First-principles data

Within r2SCAN, an O atom (bonded to 2 Ga and 1 Zn; 3.91 Å from the defect) at an O vacancy holding one H (charge -1; as H on metal; the missing O was bonded to 1 Ga and 3 Zn; nearest metals Ga at 1.7 Å, Zn at 1.8 Å, Zn at 2.1 Å, Ga at 3.7 Å and In at 3.7 Å) in underdense amorphous InGaZnO4 of density 4.75 g/cm³ (remark: such values missed their lab check; a learned potential made the glass; it may ionize in a larger cell; metals trap two of the electrons, and in HSE06 such forms are almost never as stable as charge +1) is found to have a nuclear quadrupole coupling constant C_Q of ¹⁷O of -4.12 MHz and an EFG asymmetry parameter η of 0.77.